Simulation summary

Calculations on Mg₄ScTi₃Rh₄Pt₄ (No. 111) with r2SCAN yield a volume per atom of 15 Å3/atom.

Calculations on HfZr5N6 (P-6m2) with PBEsol yield an electronic DOS in a window of about ±0.4 eV centered on the Fermi energy of 0.252 states/eV per atom.

Calculations on a beryllium substitutional on aluminum (Be_Al) in L12 Pt₃Al (1 in every 8 substituted) with HSE06 yield an electronic DOS in a window of about ±0.4 eV centered on the Fermi energy of 0.510 states/eV per atom.

Calculations on a tantalum substitutional on niobium (Ta_Nb) (site 3 of 6) in Nb₃S₅ (No. 1) (1 in every 12 substituted) with r2SCAN yield a unit cell dimension a of 5.834 angstrom, a unit-cell parameter b of 7.149 angstrom, a lattice parameter c of 7.917 angstrom, a doped-site bond distance d_avg, averaged over the 6 nearest neighbours of 2.485 angstrom and a relative variation of the volume per atom of -0.094 %.

Calculations on CuAg₃In₄Te₈ (No. 8) with SevenNet-0 (machine-learned potential) yield a formation energy from the elements of -0.3 eV atom⁻¹.

Calculations on Ca2CuO3 (Immm) with HSEsol yield an electronic DOS in a window of about ±0.2 eV centered on the Fermi energy of 0.086 states/eV per atom.

With HSE12s, we obtain for Zr₆C₃O₂ (No. 12) an electronic DOS in a window of about ±0.4 eV centered on the Fermi energy of 0.249 states/eV per atom.

Calculations on the (110) surface of CoPt4Pd (P4/mmm) (7.7 Å film) with WC yield a calculated band gap of 0.0 eV.

With HSE06, we obtain for the (100) surface of Fe2PtNi (I-4m2) (5.5 Å film) a net spin moment of 2.0 Bohr magnetons per atom.

Calculations on the neutral magnesium self-interstitial (Mgᵢ) in BaMgAg (No. 139) (30-atom host supercell) with r2SCAN yield an electronic DOS in a window of about ±0.4 eV centered on the Fermi energy of 0.722 states/eV per atom.

Calculations on a neutral Zn vacancy (5-fold site) in Sr2Zn3Ga4Si (P-4m2) (30-atom cell) with LDA yield an electronic DOS in a window of about ±0.4 eV centered on the Fermi energy of 0.362 states/eV per atom.

With r2SCAN, we obtain for a neutral In-on-Sb antisite in Au4InSb (P2/c) (24-atom cell, from the pure elements) a defect formation enthalpy ΔHf of -0.7 eV.